Calculated properties

With AM05, we obtain for MgLa3Ru (Pm-3m) (+1% biaxial strain in the (001) plane, other dimensions held) a DOS near EF (about ±0.2 eV) of 0.930 states/eV per atom, a strain energy Es of 2.436 meV atom⁻¹ and a mean biaxial stress (tension positive) of 1.057 GPa. With r2SCAN meta-GGA, we obtain for orthorhombic CSr₃ (Cmme, no. 67) (on the lattice of Ba3C) an average nearest-neighbor distance of 2.981 angstrom and an average distance from the Sr site to its first coordination shell of 3.853 angstrom. Calculations on Hf2InTe4 (P2/m) with HSE06 hybrid DFT yield a DOS near EF (about ±0.2 eV) of 0.324 states/eV per atom. With PET-OMat-S (machine-learned potential), we obtain for orthorhombic K₂PdS₂ (Cmc2₁, no. 36) a volume per atom of 25.6 Å³ per atom. Calculations on hexagonal Mo₂PtSe₂Te₄ (P6̄m2, no. 187) with HSE12 yield a calculated E_gap of 0.00 eV. Calculations on tetragonal MnRh₆Ta (P4/mmm, no. 123) with MACE-MPA-0 (machine-learned potential) yield a Hill shear modulus of 127.7 GPa, an aggregate Young's modulus Y (VRH) of 325.4 GPa, an elastic constant C11 of 427.4 GPa, an elastic constant C12 of 110.8 GPa, an elastic constant C13 of 179.9 GPa and an elastic constant C33 of 369.7 GPa. With HISS, we obtain for cubic Mn₃Si (Pm3̄n, no. 223) (at 2 GPa) a DOS near EF (about ±0.2 eV) of 0.335 states/eV per atom, a spin polarization around the Fermi energy of 23.88 % and a highest spin magnetic moment among all atomic sites of 4.182 Bohr magnetons. When Mn3Si (DO3, Fm-3m) at ambient pressure is measured, the ordered moment is 1.72 μB (for Mn, B site). Calculations on rock-salt BiSc (Fm3̄m, no. 225) with DFT (PBEsol) yield a volume per atom of 26.2 Å³ per atom. With PET-OMat-S (machine-learned potential), we obtain for cubic Co₃IrP₄Ti₄ (P4̄3m, no. 215) a polycrystalline longitudinal sound velocity of 6.738 km/s, a vt (polycrystal) of 3.694 km/s and a ΘD (elastic) of 506.2 K. With r2SCAN+D3(BJ), we obtain for trigonal Sb₂Se₃ (P3̄m1, no. 164) an elastic constant C33 of 40.64 GPa, an elastic constant C44 of 9.84 GPa and a polycrystalline Poisson's ratio ν (Hill average) of 0.286. With BEEF-vdW, we obtain for trigonal ordered In₀.₅Ga₀.₅Bi (P3m1, no. 156) a calculated E_gap of 0.00 eV. Calculations on monoclinic O₆SnSr₂Zr (P2₁/c, no. 14) with SevenNet-0 (machine-learned potential) yield a formation energy of -2.79 eV atom⁻¹. Calculations on Ge4SeTe3 (Cm) (-1.2% biaxial strain in the (001) plane) with HSE06 hybrid DFT yield an out-of-plane strain normal to (001) of 1.036 %. Calculations on a sheet of Br₂Cd (+1% uniaxial strain in its plane, at right angles to a shortest lattice vector) with HSE06 hybrid DFT yield an electron affinity (EA) of 3.73 eV. With HSE06 hybrid DFT, we obtain for tetragonal BeCN₂ (I4̄2d, no. 122) (-0.75% biaxial strain in the (001) plane) an a of 7.700 angstrom, a lattice parameter c of 5.049 angstrom, a crystallographic density Dx of 2.176 g cm⁻³, an average nearest-neighbor distance of 1.343 angstrom, a shortest C–X distance (X in the first shell) of 1.218 angstrom and a distance from C to its farthest first-shell neighbor of 1.218 angstrom. Calculations on tetragonal Ca₃Ga₂O₆ (I4/mmm, no. 139) (+1% uniaxial strain along [100]) with DFT (PBEsol) yield an optical absorption threshold at 10 per micron of 4.383 eV, a reflectance at 589 nm of 13.38 %, a refractive index at 589 nm of 2.153, an imaginary refractive index (589 nm) of 0.000, a refractive index at 193 nm of 2.640 and an imaginary refractive index (193 nm) of 0.823. Calculations on orthorhombic Co₂Cu₃Pd₂ (Imm2, no. 44) (on the lattice of Co2Pd2Ni3) with HSE06 hybrid DFT yield a total magnetic moment per atom of 0.70 μ_B/atom. With DFT (PBEsol), we obtain for triclinic ordered MgSiSb₀.₅P₀.₅As (P1, no. 1) a me* of 0.40 mₑ. With DFT (PBEsol), we obtain for tetragonal BaCd₄GeSi₂ (P4/mmm, no. 123) a lowest zone-centre optic mode frequency (negative when imaginary) of 42.57 cm⁻¹. With DFT (PBEsol), we obtain for PtPd2Au (P4/mmm) (+3% biaxial strain in the (001) plane, other dimensions held) a DOS near EF (about ±0.2 eV) of 1.607 states/eV per atom, a Fermi velocity averaged over the Fermi surface of 2.471 10⁵ m/s, a strain energy Es of 34.89 meV atom⁻¹ and a mean biaxial stress (tension positive) of 11.22 GPa. With DFT (PBEsol), we obtain for tetragonal CoRhTiTl (I4̄m2, no. 119) (on the lattice of TiRhCoCd) a total magnetic moment per atom of 0.24 μ_B/atom. Calculations on rhombohedral FeNi₆ (R3̄m, no. 166) with r2SCAN meta-GGA yield a formation energy of 0.00 eV atom⁻¹. With DFT (PBEsol), we obtain for monoclinic Li₂RbSeTeTl (Pm, no. 6) (+3% biaxial strain in the (001) plane, other dimensions held) an average nearest-neighbor distance of 2.896 angstrom, a shortest Te–X distance (X in the first shell) of 2.771 angstrom and a distance from Te to its farthest first-shell neighbor of 2.910 angstrom. With WC, we obtain for tetragonal CoFe₂Ni (P4/mmm, no. 123) (-4.5% biaxial strain in the (110) plane) a DOS near EF (about ±0.2 eV) of 1.055 states/eV per atom, a Fermi velocity averaged over the Fermi surface of 2.561 10⁵ m/s, a spin polarization around the Fermi energy of -64.40 % and a highest spin magnetic moment among all atomic sites of 2.565 Bohr magnetons.